Simulation summary

With rev-vdW-DF2//r²SCAN+rVV10, we obtain for the etch step (*Ge)3Ge(OCH3) + HF(g) → (*Ge)2GeF(OCH3) + *GeH (HF breaking the Ge-Ge back bond) on H-terminated Ge(111) with one H per top-layer Ge atom (A = 1.25 nm² per surface cell) (remark: not checked against measurements) an adsorption energy before reaction (negative if bound) of -0.54 eV and a reaction energy (from the separated reactants to the product) of 0.38 eV.
Calculations on the etch step (*N)2(*NH)TiF + HF(g) → (*N)2TiF2···*NH2 (HF adding across the Ti-N back bond (to *NH); Ti in place of the reacting Si atom) on β-Si3N4(0001) with 6.0 NH2 and 6.0 NH per nm² (1.50 nm² cell) with HSE06-D3(BJ)//r²SCAN+rVV10 (remark: not checked against measurements) yield an adsorption energy before reaction (negative if bound) of -0.68 eV and a reaction energy (from the separated reactants to the product) of -0.85 eV.
Calculations on the etch step CH2F2(g) → CH2F (on 1 Si) + F (on 1 Si) (CH2F2 breaking its C-F bond) on Si(111)(2×2) surface reconstructed with adatoms and rest atoms, no adsorbates (A = 1.54 nm² per surface cell) with RPBE//r²SCAN+rVV10 (remark: not checked against measurements) yield an adsorption energy before reaction (negative if bound) of 0.08 eV and a reaction energy (from the separated reactants to the product) of -2.66 eV.
With HSE06-D3(BJ)//r²SCAN+rVV10, we obtain for the etch step *ZrBr + HBr(g) → *ZrBr-Br + H (on 1 O), where Br is shared with Zr (HBr splitting its H-Br bond; once the site has reacted with 1 HBr) on pristine monoclinic ZrO2(-111) (A = 1.33 nm² per surface cell) (remark: not checked against measurements) an adsorption energy before reaction (negative if bound) of -0.78 eV.
With rev-vdW-DF2//r²SCAN+rVV10, we obtain for the reaction GeCl2(g) + Cl* → GeCl3* (insertion in a surface bond) at a surface Sn atom next to Ge on Cl-covered Ge(001)-2×1 (lateral cell area of 2.56 nm²) (remark: not checked against measurements) an adsorption energy before reaction (negative if bound) of -0.41 eV and a reaction energy (from the separated reactants to the product) of -0.46 eV.
Calculations on the etch step (*Ge)(*Si)GeCl2 + Cl(g) → (*Si)GeCl3 + *Ge• (Cl• breaking the Ge-Ge back bond; once the site has reacted with 1 Cl2) on Si0.5Ge0.5(100)-2×1 capped with one Cl per dimer atom (at a site where one Ge atom starts bonded to Cl at 2.18, Cl at 2.27, Si at 2.44, Ge at 2.53 Å, 1.22 nm² cell) with RPBE//r²SCAN+rVV10 (remark: not checked against measurements; includes the strain of a crowded layer; one random arrangement of the alloy; without the halogen atom's spin-orbit coupling) yield an adsorption energy before reaction (negative if bound) of -0.20 eV and a reaction energy (from the separated reactants to the product) of -1.33 eV.
Calculations on the reaction H(g) + SiH3* → SiH2* + H2(g) (abstraction by a radical) at a surface C atom on (111) surface of diamond covered with hydrogen except at the reaction site (H bonded to a neighbouring C, A = 0.88 nm² per cell) with ωB97M-V//r²SCAN+rVV10 (remark: not checked against measurements) yield an adsorption energy before reaction (negative if bound) of 0.08 eV, a reaction energy (from the separated reactants to the separated products) of -0.60 eV, a reaction energy (from the separated reactants to the adsorbed products, before desorption) of -0.65 eV and a desorption energy of the gaseous product of 0.05 eV.
Calculations on the reaction OH* + H2S → SH* + H2O (surface group's replacement) on La2O3 (0001) (hexagonal, hydroxylated, 10.0 OH/nm²) (lateral cell area of 1.20 nm²) with RPBE//r²SCAN+rVV10 (remark: not checked against measurements) yield an adsorption energy before reaction (negative if bound) of -0.03 eV.
With r²SCAN+rVV10, we obtain for the reaction SiMe3(NHSiMe3) → SiMe3* + NHSiMe3* (dissociative adsorption) on clean m-HfO2(-111) (lateral cell size 1.31 nm²) (remark: not checked against measurements) an adsorption energy before reaction (negative if bound) of -1.55 eV and a reaction energy (from the separated reactants to the product) of -2.29 eV.
With HSE06-D3(BJ)//r²SCAN+rVV10 with a ωB97M-V cluster correction, we obtain for the reaction (O)2Si(SiCl3)Cl* + H2O → (O)2Si(SiCl3)(OH)* + HCl (co-reactant's ligand exchange; following O-H* + Si2Cl6 → O-Si(SiCl3)Cl2* + HCl and then O-H* + O-Si(SiCl3)Cl2* → (O)2Si(SiCl3)Cl* + HCl; the grafted Si is bonded to two O of the surface; SiCl3 = trichlorosilyl) on a-SiO2 (4.1 OH/nm²) (lateral cell size 1.45 nm²) (remark: not checked against measurements; one patch of a glass that a learned potential made) an adsorption energy before reaction (negative if bound) of -0.51 eV, a reaction energy (from the separated reactants to the separated products) of -0.06 eV, a reaction energy (from the separated reactants to the adsorbed products, before desorption) of -0.44 eV and a desorption energy of the gaseous product of 0.38 eV.
Calculations on the reaction AsH3(g) + Cl* → AsH2* + HCl(g) (exchange with a surface group; the molecule's H atom bonds to the surface group's Cl atom, and the rest of the molecule stays on the surface) at a surface In atom at the trench's edge on otherwise clean InAs(001)-β2(2×4) (a neighbouring As bears H, 2.96 nm² cell) with rev-vdW-DF2//r²SCAN+rVV10 (remark: not checked against measurements) yield an adsorption energy before reaction (negative if bound) of -0.49 eV, a reaction energy (from the separated reactants to the separated products) of 0.40 eV, a reaction energy (from the separated reactants to the adsorbed products, before desorption) of 0.01 eV and a desorption energy of the gaseous product of 0.39 eV.
With RPBE//r²SCAN+rVV10, we obtain for the reaction O-Sn(OMe)3* + H2O → O-Sn(OH)(OMe)2* + MeOH (co-reactant's ligand exchange; following O-H* + Sn(OMe)4 → O-Sn(OMe)3* + MeOH; the grafted Sn is bonded to one O and one OH of the surface) on hydroxylated wurtzite ZnO(0001) surface with a bridging OH density of 5.6 nm⁻² (lateral cell area of 1.08 nm²) (remark: not checked against measurements; the polar slab has an unscreened field) an adsorption energy before reaction (negative if bound) of -0.50 eV, a reaction energy (from the separated reactants to the separated products) of -0.15 eV, a reaction energy (from the separated reactants to the adsorbed products, before desorption) of -0.14 eV and a desorption energy of the gaseous product of -0.01 eV.
Calculations on the reaction B(C2H5)3(g) → B(C2H5)2* + C2H5* (dissociative adsorption; B(C2H5)2 goes to the N atom and C2H5 to the Al atom) at two bonded surface atoms (bare Al and bare N) on clean AlN(11-20) (1.07 nm² cell) with r²SCAN+rVV10 (remark: not checked against measurements) yield an adsorption energy before reaction (negative if bound) of -2.22 eV and a reaction energy (from the separated reactants to the product) of -2.11 eV.
Calculations on the ligand transfer F* + HCl → Cl* + HF, which hands Cl to a top In atom (originally bonded to 3 O and 3 F) on F-terminated bixbyite In2O3(111) (3.4 F nm⁻²) (A = 1.78 nm² per surface cell) with HSE06-D3(BJ)//r²SCAN+rVV10 (remark: not checked against measurements; the reagent may bind far more strongly at the surface's O) yield an adsorption energy before reaction (negative if bound) of -0.23 eV.
Calculations on the reaction O-AlH2(NMe3)* + H2O → O-AlH(OH)(NMe3)* + H2 (co-reactant's ligand exchange; following O-H* + AlH3(NMe3) → O-AlH2(NMe3)* + H2; the grafted Al is bonded to one O and one OH of the surface) on hydroxylated α-Al2O3(0001), with 15.3 bridging OH per nm² (1.37 nm² cell) with rev-vdW-DF2//r²SCAN+rVV10 (remark: not checked against measurements) yield an adsorption energy before reaction (negative if bound) of -0.64 eV, a reaction energy (from the separated reactants to the separated products) of -1.21 eV, a reaction energy (from the separated reactants to the separated products, at the best site found) of -1.31 eV, a reaction energy (from the separated reactants to the adsorbed products, before desorption) of -1.31 eV and a desorption energy of the gaseous product of 0.10 eV.
With HSE06-D3(BJ)//r²SCAN+rVV10, we obtain for the reaction AsH2C(CH3)3(g) → AsHC(CH3)3* + H* (dissociative adsorption) at the two atoms of one dimer (bare As and bare As) on β phase of the clean GaAs(001)-c(4×4) surface (middle dimer of the dimer group, 1.28 nm² slab cell) (remark: not checked against measurements) an adsorption energy before reaction (negative if bound) of -0.72 eV and a reaction energy (from the separated reactants to the product, at the best site found) of -0.96 eV.
Calculations on the ligand transfer F* + SiBr4 → Br* + SiFBr3, which hands Br to a top Li atom (originally bonded to 5 F) on (100) LiF surface (A = 1.18 nm² per surface cell) with RPBE//r²SCAN+rVV10 (remark: not checked against measurements) yield an adsorption energy before reaction (negative if bound) of 0.29 eV, a reaction energy (from the separated reactants to the separated products) of 0.02 eV, a reaction energy (from the separated reactants to the adsorbed products, before desorption) of 0.27 eV and a desorption energy of the gaseous product of -0.25 eV.
With r²SCAN+rVV10, we obtain for the reaction NH3(g) + H* → NH2* + H2(g) (exchange with a surface group; the molecule's H atom bonds to the surface group's H atom, and the rest of the molecule stays on the surface) at a surface In atom on otherwise bare InN(11-20) (lateral cell area of 1.40 nm²) (remark: not checked against measurements) an adsorption energy before reaction (negative if bound) of -1.67 eV, a reaction energy (from the separated reactants to the separated products) of 0.12 eV, a reaction energy (from the separated reactants to the adsorbed products, before desorption) of -0.05 eV and a desorption energy of the gaseous product of 0.17 eV.
Calculations on the ligand transfer F* + SiF2Cl2 → Cl* + SiF3Cl, which hands Cl to a top La atom (originally bonded to 9 F) on (0001) LaF3 surface (A = 1.33 nm² per surface cell) with HSE06-D3(BJ)//r²SCAN+rVV10 (remark: not checked against measurements) yield an adsorption energy before reaction (negative if bound) of -0.93 eV.
Calculations on the ligand transfer F* + Zn(C2H5)2 → C2H5* + ZnF(C2H5), which hands C2H5 to a top Zr atom (originally bonded to 6 F) on β-ZrF4 (-111) surface (A = 1.80 nm² per surface cell) with ωB97M-V//r²SCAN+rVV10 (remark: not checked against measurements) yield an adsorption energy before reaction (negative if bound) of -0.62 eV, a reaction energy (from the separated reactants to the adsorbed products, before desorption) of -0.30 eV and a reaction energy (from the separated reactants to the separated products, in the surface's lowest form found) of 1.09 eV.
Calculations on the etch step *GeCl2 + HCl(g) → *GeCl2-Cl + H (on 1 O) (HCl splitting its H-Cl bond; once the site has reacted with 2 HCl) on clean rutile GeO2(110) surface (1.07 nm² slab model) with rev-vdW-DF2//r²SCAN+rVV10 (remark: not checked against measurements; sensitive to the slab's thickness) yield an adsorption energy before reaction (negative if bound) of -0.47 eV.
With ωB97M-V//r²SCAN+rVV10, we obtain for the etch step CH2F2(g) → CH2F (on 1 P) + F (on 1 In) (CH2F2 breaking its C-F bond) on unpassivated InP(110) surface (A = 1.47 nm² per surface cell) (remark: not checked against measurements) an adsorption energy before reaction (negative if bound) of -0.43 eV and a reaction energy (from the separated reactants to the product) of -1.07 eV.
With r²SCAN+rVV10, we obtain for the etch step (*NH)2(*O)SiF + HF(g) → (*NH)(*O)SiF2 + *NH2 (HF breaking the Si-N back bond, with a neighbouring group of the surface as the proton's relay) on amorphous Si2N2O with 1.7 NH2, 3.4 OH and 3.4 NH per nm² (at a site where one Si atom starts bonded to F at 1.59, O at 1.64, N at 1.69, N at 1.71 Å, 1.18 nm² cell) (remark: not checked against measurements; one patch of a glass that a learned potential made; one site of one small amorphous model; the surface is metastable, as it has a lower form) an adsorption energy before reaction (negative if bound) of -0.97 eV.